Simulation summary

Crystal  Space group  Functional  Result
HfZr3O8  P-4m2  rSCAN  calculated minimum direct band gap 4.667 eV
orthorhombic CoVFeSi2  Pbcm, orthorhombic  PBE  enthalpy of formation -0.47 eV atom⁻¹